Al substituting for Cu at the coincidence interface of Al-terminated θ-CuAl2(001) with Ta-terminated WC-type TaN(0001), most stable site, one antisite atom per 1.08 nm², matched at 3:15 surface cells, rotated by 15°, TaN strained by 0.1% and -3.7%
functional: r²SCAN
remark: an idealized interface, with no sites tried inside the TaN
shortest Al-Cu distance from the antisite atom: 2.44 Å
shortest Al-Al distance from the antisite atom: 2.56 Å
Voronoi volume of the Al antisite atom: 15.5 Å³